Computed values

GaN, N$_\text{i}$-Ge$_\text{Ga}$ complex, charge +1, spin 1/2, about C1 symmetry, nucleus: Ga with 4 N at 1.93 to 1.95 Å, 4.54 Å from the atom with the most spin by DFT-HSE06 (remark: the isotropic part lacks core polarization) → isotropic ⁶⁹Ga hyperfine coupling a 14.5 MHz, axial ⁶⁹Ga hyperfine coupling b (A∥ = a + 2b) 2.26 MHz